Calculated properties

At the r2SCAN level, Sc2AgZn3 (space group Fmmm) shows a shortest Zn–Zn bond length of 2.50 Å, a nearest-neighbour bond length d(Ag–Zn) of 2.59 Å, a nearest-neighbour bond length d(Sc–Zn) of 2.95 Å and a nearest-neighbour bond length d(Sc–Ag) of 2.99 Å.
At the r2SCAN level, LaMg11Pt (space group C2/m) shows a nearest-neighbour bond length d(Mg–Pt) of 2.79 Å, a shortest Mg–Mg bond length of 2.84 Å and a nearest-neighbour bond length d(La–Mg) of 3.55 Å.
According to r2SCAN, Na2PaS3 (space group C2/m) has a nearest-neighbour bond length d(Pa–S) of 2.74 Å and a nearest-neighbour bond length d(Na–S) of 2.83 Å.
According to r2SCAN, Ba2PdAg2 (space group C2/m) has a nearest-neighbour bond length d(Pd–Ag) of 2.76 Å and a nearest-neighbour bond length d(Ba–Pd) of 3.27 Å.
At the r2SCAN+rVV10 level, Na4Ca2GeAs4 (space group Cc) shows a nearest-neighbour bond length d(Ge–As) of 2.42 Å, a nearest-neighbour bond length d(Na–As) of 2.84 Å and a nearest-neighbour bond length d(Ca–As) of 2.98 Å.
At the r2SCAN level, TaVNi (space group Amm2) shows a nearest-neighbour bond length d(V–Ni) of 2.36 Å, a shortest V–V bond length of 2.36 Å, a shortest Ni–Ni bond length of 2.38 Å and a nearest-neighbour bond length d(Ta–Ni) of 2.73 Å.
At the r2SCAN level, AgRuSbO6 (space group C2/c) shows a nearest-neighbour bond length d(Ru–O) of 1.91 Å, a nearest-neighbour bond length d(Sb–O) of 1.99 Å and a nearest-neighbour bond length d(Ag–O) of 2.18 Å.
At the r2SCAN level, FeCu4Zn5 (space group P4/mmm) shows a nearest-neighbour bond length d(Cu–Zn) of 2.56 Å and a nearest-neighbour bond length d(Fe–Zn) of 2.62 Å.
According to r2SCAN, Mn5Ga (space group Cmmm) has a shortest Mn–Mn bond length of 2.67 Å and a nearest-neighbour bond length d(Mn–Ga) of 2.69 Å.
According to r2SCAN+rVV10, C16H16CuN2O5 (space group P-1) has a nearest-neighbour bond length d(H–O) of 0.98 Å, a nearest-neighbour bond length d(H–C) of 1.08 Å, a nearest-neighbour bond length d(C–O) of 1.25 Å, a shortest C–C bond length of 1.33 Å, a nearest-neighbour bond length d(N–C) of 1.33 Å and a nearest-neighbour bond length d(Cu–O) of 1.95 Å.
At the r2SCAN level, Mg5Pt (space group Pmma) shows a nearest-neighbour bond length d(Mg–Pt) of 2.68 Å.
At the r2SCAN level, Ta2Ru5Ge (space group Pbam) shows a nearest-neighbour bond length d(Ru–Ge) of 2.54 Å and a nearest-neighbour bond length d(Ta–Ru) of 2.64 Å.